Calculated properties

At the PET-OMat-S (machine-learned potential) level, Cr1 Ga2 Ti2 [P4/mbm, #127] (remark: without LO-TO splitting) shows a highest-frequency Γ mode without LO–TO splitting of 348 cm^-1. According to r2SCAN+D3(BJ), hexagonal C40 TiSi₂ has an electronic density of states near the Fermi level (within about 0.2 eV) of 0.361 states/eV per atom. According to PET-OMat-S (machine-learned potential), MgBe3S3Se [Pmm2] (remark: without LO-TO splitting) has a highest-frequency Γ mode without LO–TO splitting of 609 cm^-1. At the r²SCAN level, Cu1 Mn4 Ni2 Pd1 [Cmmm, #65] (at a pressure of 10 GPa) shows an electronic density of states near the Fermi level (within about 0.2 eV) of 0.486 states/eV per atom, a spin polarisation in the vicinity of the Fermi level of -19.93 % and a largest single-site spin moment (m_max) of 3.517 μB. At the HISS level, Co2 Nb1 [P6₃/mmc, #194] shows an electronic density of states near the Fermi level (within about 0.4 eV) of 0.374 states/eV per atom, a spin polarisation in the vicinity of the Fermi level of 11.45 % and a largest single-site spin moment (m_max) of 2.095 μB. According to MACE-MPA-0 (machine-learned potential), Co3 Ni1 [R3̄m, #166] (under biaxial strain of +3% in the (0001) plane) has a mean atomic volume of 11 Å³ per atom. At the r²SCAN level, Br3 Li3 Mo1 O3 [R3, #146] (remark: doubtful) shows a harmonic average of the effective mass of holes over crystal directions of 0.748 m0. At the GGA-PBEsol level, Ir1 Ru7 [I4/mmm, #139] (lattice parameters set to Fe₇Ir values) shows an electronic density of states near the Fermi level (within about 0.2 eV) of 1.315 states/eV per atom.